First-principles data

formula & symmetry & system & theory & DOS near E$_F$ (about ±0.2 eV) [states/eV per atom] \\
\hline
Sc$_2$Mn$_2$Ga$_2$C & C2/m, monoclinic & - & r2SCAN & 0.474 \\
UB$_{12}$(001) slab & Fm$\bar{3}$m, cubic & 11.1-Å-thick slab & MS-PBEl & 0.387 \\
Ti3Ga & Pm-3m & (111) surface, 9.2 Å film & WC & 1.484 \\
hexagonal close-packed Ba(10$\bar{1}$0) slab & - & 11.3-Å-thick slab & HSE06 & 1.270 \\